formula & system & method & remark & quadrupole coupling C_Q of ⁶⁷Zn [MHz] \\
\hline
amorphous InGaZnO4 of low density (5.24 g/cm³) & Zn atom (bonded to 4 O at 1.90 to 2.01 Å), defect-free, quenched sample 3 & LAK on r²SCAN geometries & such values missed their lab check; a learned potential made the glass & -15.0 \\